DFT results

| Compound | Symmetry | Case | Method | Remark | Result |
|---|---|---|---|---|---|
| tetragonal CuAl2 | I4/mcm, No. 140 | freestanding (101) thin film (t = 1.12 nm), 18 atomic layers thick, Al surface and Cu subsurface layers 0.34 Å apart on each side before relaxation, [1-1-1] transport at 300 K, resolved by projection onto atom-centered spheres | r²SCAN | partly reconstructed from the ideal cut | share of the ballistic conductance (layer 1 from the top, Al) 4.1 %; share of the ballistic conductance (layer 2 from the top, Cu) 8.6 %; share of the ballistic conductance (layer 3 from the top, Al) 3.6 %; share of the ballistic conductance (layer 4 from the top, Al) 3.4 %; share of the ballistic conductance (layer 5 from the top, Cu) 9.0 %; share of the ballistic conductance (layer 6 from the top, Al) 3.5 % |
| single Ir atom on freestanding pristine monolayer NbS2 in the 1H phase | - | - | r²SCAN+rVV10 on rev-vdW-DF2 geometries | not checked against measurements; a trap on the path costs more to leave; noisy, as this method makes the sheet falsely magnetic | barrier to pass through the sheet from where it lands 2.21 eV |
| amorphous SiO2 with 4.1 Si-CH3 per nm² | - | C atom (in C2H4O; bonded to H, O and C, and to C of the surface) of reacted MeCHO (turned into C3H7O (with CH3 from the slab, on Si)), coverage 0.69 per nm² | r²SCAN on r²SCAN+rVV10 geometries | one small patch, and a learned potential made the glass; other products may be lower | Bader charge of C (ground state) 0.52 e; Bader charge of C (with the core hole, counting its charge) -0.56 e; adsorbate's gain of Bader electrons with the core hole (which overstates the charge transfer) 0.64 |
| fluorine interstitial defect in a-In-Ga-O, In/Ga = 1/1 | - | site of a twofold-coordinated fluoride anion at charge -1, F–Ga and F–In distances of 1.97 and 2.24 Å respectively, Fermi energy at the conduction band edge, with respect to ½F2 | HSE06 (relaxed in HSE06) | a learned potential made the glass; not checked against measurements; one site in one model | formation energy (charge -1) -3.16 eV |
| clean Cu(111) | - | reaction HfCl4 → HfCl3* + Cl* at a full inhibitor layer of 1,2,4-triazole (bound by triazole → C2H2N3* + ½ H2; 5.4 per nm²), 1.48 nm² surface unit cell | rev-vdW-DF2//r²SCAN+rVV10 | not checked against measurements; from a constrained structure, not a true saddle; the inhibitors move aside, over an unknown barrier | transition-state energy (relative to the separated reactants) -1.05 eV; activation barrier (from the adsorbed state) 0.42 eV; shift of the transition-state energy by the inhibitor (inhibited less uninhibited surface, each at its best site) -0.42 eV |
| amorphous InGaZnO4 (a-InGaZnO4) | - | O atom (bonded to 1 In and 2 Ga; 3.20 Å from the defect) at an O vacancy (charge 0; the missing O was bonded to 3 In and 1 Ga; nearest metals Ga at 1.4 Å, In at 1.9 Å, In at 2.2 Å, In at 2.6 Å and Ga at 3.4 Å) | r²SCAN | not checked against measurements; a learned potential made the glass; with the core hole its sign may differ | initial-state O 1s binding-energy shift (relative to its element's mean in the defect-free film) 0.24 eV; initial-state O 1s binding-energy shift (relative to the same atom without the defect) 0.00 eV |
| amorphous Al2O3 with 7.2 OH/nm² | - | reaction SiH3Cl → SiH3* + Cl*, 1.11 nm² surface unit cell | ωB97M-V//r²SCAN+rVV10 | r2SCAN+rVV10 missed its lab check on barriers; a lower path may exist; includes a surface proton's move; one patch of a glass that a learned potential made; the slab has a lower form | activation barrier (from the adsorbed state) 1.30 eV |
| interstitial H in amorphous In-Ga-Zn oxide (In:Ga:Zn = 1:1:2) | - | - | HSE06 (relaxed in HSE06) | a learned potential made the glass; not checked against measurements; the RPA puts such levels lower in energy | standard deviation over sites of the transition level (+1/-1, counting only the hydride at -1) 0.19 eV |
| CHNH2 adsorbed on Ru/Si-terminated CsCl-type RuSi(110) | - | - | r²SCAN+rVV10//rev-vdW-DF2 | the same calculation in rev-vdW-DF2 missed its lab check | formation energy (against CH4(g), NH3(g) and H2(g)) 1.36 eV |
| amorphous In-Ga-Zn oxide (In:Ga:Zn = 3:1:2) | - | O atom (neighbours Ga at 1.88 Å (which has 4 O), Zn at 1.94 Å (4 O), Ga at 2.07 Å (5 O)), defect-free, quenched sample 4 | HSE06 ΔSCF on r²SCAN geometries | not checked against measurements; a learned potential made the glass | core-level O 1s binding-energy shift (relative to its element's mean in the defect-free film) -0.03 eV |
| interstitial O in amorphous In-Ga-Zn oxide (In:Ga:Zn = 3:2:1) | - | at a site where it rests at charge 0 as a peroxide ion, with O bonded to In at 2.11 Å, In at 2.34 Å, In at 2.56 Å, and O bonded to In at 2.17 Å, In at 2.26 Å, In at 2.31 Å | DD-PBE0 | a learned potential made the glass; not checked against measurements, and a related check on crystals missed; a single hole may be bound too weakly; one site in one model; includes a lasting rearrangement of the glass | transition level below conduction band (0/-1) 0.98 eV; transition level below conduction band (-1/-2) 1.70 eV; transition level above valence band (0/-1) 2.38 eV; transition level above valence band (-1/-2) 1.66 eV |
| originally adsorbate-free (111) facet of bixbyite In2O3 after an uptake of 5.1 HF per nm² | - | surface unit cell of 1.78 nm² | rev-vdW-DF2//r²SCAN+rVV10 | a rebuilt layer, which a real surface needn't reach | shift of the vacuum level from the unmodified surface (against the potential deep in the slab) 0.07 eV |